{"formula": "Ba1 O9 Si4", "sg": "P321, No. 150", "xc": "HSE", "theoretical least direct gap [eV]": 6.45}